According to PET-OMat-S (machine-learned potential), hafnium zirconium iron arsenide (Hf₅ZrFeAs₂) in Amm2 has a volume of 18.9 Å³/atom. At the r²SCAN level, cesium lutetium bromide (CsLu₂Br₇) in Cmmm shows a volume of 34.9 Å³/atom. According to PET-OMat-S (machine-learned potential), intermetallic TaNbCrFe in P4mm has a volume of 14.6 Å³/atom. According to HSE06, bismuth indium selenide (BiInSe₃) in Pnma has a volume of 28.5 Å³/atom. At the Stillinger-Weber (force field) level, HgZn4SeTe4 in Cm shows a volume of 28.1 Å³/atom. At the HSE12s level, intermetallic W₂IrRh₅ in Amm2 shows a volume of 13.8 Å³/atom. At the PET-OMat-S (machine-learned potential) level, intermetallic MgAg₈In₂ in C2/m shows a volume of 18.8 Å³/atom. According to HSE06, barium copper hafnium selenide (BaCu₂HfSe₄) in I222 has a volume of 27.5 Å³/atom.